Simulation summary

an isolated system of one neutral technetium atom and one neutral tungsten atom (most stable electronic state found within the spin-unrestricted approach) was studied in scalar-relativistic r2SCAN, where its S² expectation value at an internuclear distance of 0.8 Å equals 3.76, its S² expectation value at an internuclear distance of 0.9 Å equals 1.14, its S² expectation value at an internuclear distance of 1 Å equals 1.05, its S² expectation value at an internuclear distance of 1.1 Å equals 1.04, its S² expectation value at an internuclear distance of 1.2 Å equals 0.76 and its S² expectation value at an internuclear distance of 1.3 Å equals 0.76. One H2O molecule in OSG (SiCOH) with one methyl group per Si atom (modeled as Si22C22O33H66) (lowest-energy solute site in one amorphous cell, centred 2.72 Å from the nearest atom of the solute-free host, minimum solute–host separation r(H–O) = 2.14 Å) was studied in rev-vdW-DF2 on r2SCAN+rVV10 geometries (remark: not checked against measurements; the glass is a bond-switching model), where its solution energy (relative to the free gas, negative if bound) equals -0.51 eV. Within HSE06 hybrid DFT, an N atom (bonded to 4 Si at 1.74 to 2.02 Å; 2.4 Å from the defect's centre; 6.1 Å into the amorphous Si3N4 from the interface) at an N vacancy (charge -3; 4.6 Å into the amorphous Si3N4 from the interface) in a stack of SiO2 on Si3N4 (remark: one small model of the interface; atoms move off their sites) is found to have a ground-state N partial charge from intrinsic atomic orbitals of -1.08 e. Within r2SCAN meta-GGA, a Zn atom (bonded to 5 O at 1.96 to 2.23 Å) in amorphous phase of In-Ga-Zn-O with 2:2:1 cation stoichiometry (quenched, defect-free, sample ID 2) (remark: such values missed their lab check; a learned potential made the glass) is found to have a ⁶⁷Zn NMR quadrupolar coupling parameter C_Q of 10.8 MHz and a quadrupolar asymmetry of 0.36. Within r2SCAN meta-GGA, BaMo3Se3 in P63/m is found to have a lattice parameter a of 9.036 Å and a lattice parameter c of 4.498 Å. Experimentally, BaMo3Se3 (P63/m) has a = 9.07, c = 4.31 Å. An O atom (bonded to 1 In and 2 Ga; 3.59 Å from the defect) at interstitial H (charge +1; as a hydroxyl; nearest metals Zn at 2.4 Å, Ga at 2.4 Å, In at 2.4 Å, Ga at 2.8 Å and In at 2.8 Å) in amorphous phase of In-Ga-Zn-O with 1:2:1 cation stoichiometry was studied in r2SCAN meta-GGA (remark: such values missed their lab check; a learned potential made the glass), where its oxygen-17 quadrupolar coupling C_Q equals 6.38 MHz and its quadrupolar asymmetry equals 0.30. Within ωB97X-D3(BJ), gaseous Sb(SiMe3) (name: (trimethylsilyl)antimony) is found to have a Hirshfeld atomic charge of Sb of -0.03 e, a Hirshfeld charge on the trimethylsilyl ligand of 0.03 e, a net Hirshfeld spin population at the Sb site of 1.82 and a Hirshfeld spin population on the trimethylsilyl ligand of 0.18. Within HSE06-D3(BJ)//r2SCAN+rVV10, the etch step (*Si)2(*SiF)CF → the surface without it + CF2(g) (CF2 leaving, with its neighbour's F; C in place of the reacting Si atom) on F-Si(100) surface (2×1, 1 F on each dimer atom) (A_cell = 1.18 nm²) (remark: r2SCAN+rVV10 missed its lab check on barriers; for the first to leave a perfect terrace; the products lie above the transition state; the saddle covers only part of the step) is found to have an activation energy of 4.59 eV and a ΔE_overall (maximum of later-state minus earlier-state energy, incl. desorption) of 6.28 eV. Within rev-vdW-DF2, CH2CC(a) → CHCC(a) + H(a) on the Si-terminated (110) face of Mo5Si3 is found to have a transition-state C–H bond length for the bond being broken of 1.56 Å, a magnitude of the imaginary frequency at the transition state in the rigid-slab approximation of 1207 cm-1, a transition-state net Bader charge of the adsorbate of -1.56 e and a ZPE(TS) − ZPE(reactant state) of -0.19 eV. Within HSE06 ΔSCF on r2SCAN geometries, an In atom (neighbours O at 2.05, 2.09, 2.11, 2.13 and 2.16 Å; nearest metal Zn at 3.07 Å; 2.3 Å from the defect) at an O vacancy (charge +2; the missing O was bonded to 3 In and 1 Ga; nearest metals In at 2.2 Å, In at 2.3 Å, Ga at 2.3 Å, In at 2.7 Å and In at 3.4 Å) in a-InGaZnO4 (cooling rate 270 K/ps) (remark: not checked against measurements; a learned potential made the glass; the structure isn't a minimum in HSE06; without the cell's charged background, about 0.2 eV higher per unit of positive charge) is found to have an In 3d core-level binding energy shift relative to the In average in the defect-free film of 0.20 eV. Within optB88-vdW//rev-vdW-DF2, AlH2 adsorbed on Al/Rh-terminated RhAl(110) (remark: the same calculation in rev-vdW-DF2 missed its lab check) is found to have an energy of formation from Al(s) and H2(g) of -1.50 eV. Fe incorporated on the Ga sublattice in gallium monoarsenide (neutral defect with 5 unpaired electrons, concentration 1 × 10²⁰ cm⁻³) was studied in PBEsol (partly with r2SCAN force constants) + T-matrix and Boltzmann transport (remark: the same calculation in r2SCAN missed its lab check; leaves out scattering by the defect's spin or reorientation; the change in the bonds probably reaches beyond the atoms calculated), where its κL reduction at room temperature equals 19 % and its 300 K thermal resistivity rise due to defects equals 6.5 m K/kW.